First-principles data

- La3SnO6 in R-3: r²SCAN+rVV10 crystallographic density Dx 6.04 g/cc, energy relative to the most stable decomposition products 121 meV atom⁻¹, cohesive energy Ec 6.50 eV per atom
- YCoAl2 in Cmcm, compare: mixture: RPBE against the same mixture relaxed again energy above the competing-phase mixture (RPBE) -25 meV atom⁻¹